First-principles data

When Pb<sub>Mn</sub> in full-Heusler MnCo<sub>2</sub>Al (25% Pb-doped) is calculated with PBEsol+SOC, the density of states within about 0.4 eV of the Fermi level is 0.689 states/eV per atom, the net spin moment of the cell is 13.27 μB, the largest spin moment on one atom is 2.812 μB and the largest orbital moment on one atom, in size is 0.018 μB.
We ran vdW-DF2 on In<sub>Hg</sub> in AgHg<sub>2</sub>AlSe<sub>4</sub> [I-42m, No. 121] (substituted fraction x = 1/8) (remark: doubtful: it includes the strain energy of another functional's geometry) and found that its substitution energy is -1.02 eV.